Calculated properties

| crystal | symmetry | theory | result |
|---|---|---|---|
| Pd6MoZr | P63/mmc | r²SCAN | density 11.02 g/cm³; energy above competing phases 70 meV/atom; cohesive energy 4.90 eV/atom; states at Fermi level 0.43 per eV per atom |
| BiZnRb | P63/mmc | r²SCAN | net magnetic moment 0.0 μB per atom |
| PdS6Br2 | P-1 | rev-vdW-DF2 | formation energy -0.1 eV per atom |
| LuRbF4 | P-3m1 | HSE | volume 17 Å³ per atom |